According to r²SCAN+rVV10, tin disulfide (SnS₂) (space group P-3m1, No. 164) (1T polytype, in tension along [2-1-10], other stresses relaxed) (remark: past the first instability in r2SCAN+rVV10) has a gap between the layers (at 17.5% tensile strain) of 2.786 Å, a gap between the layers (at 20% tensile strain) of 2.749 Å, a gap between the layers (at 22.5% tensile strain) of 2.709 Å, a gap between the layers (at 25% tensile strain) of 2.657 Å, a gap between the layers (at 27.5% tensile strain) of 2.612 Å and a gap between the layers (at 30% tensile strain) of 2.565 Å.